Computed values

[r2SCAN+rVV10//rev-vdW-DF2] conversion of adsorbed CH₃C(CH)CHC(CH₃)CH₂O and adsorbed oxygen into adsorbed CH₃C(C)CHC(CH₃)CH₂O and adsorbed OH on Ru(10-11) (remark: the same calculation in rev-vdW-DF2 missed its lab check): barrier height from the separately adsorbed reactants = 1.48 eV
[RPBE//rev-vdW-DF2] reaction Mo(CH2CHCH2)Cp(CO)2* + H* → MoCp(CO)2* + CH3CHCH2* on Mo(111) (remark: the path may rise further; only an estimate, as no saddle converged): barrier height from the separately adsorbed reactants = 0.85 eV